Simulation summary

Crystal, Space group, Method, Reflectance at a wavelength of 450 nm [%], Reflectance at a wavelength of 550 nm [%], Reflectance at a wavelength of 633 nm [%], Reflectance at a wavelength of 650 nm [%]
Ca2IrB, R3m, r2SCAN+rVV10, 47, 39, 36, 41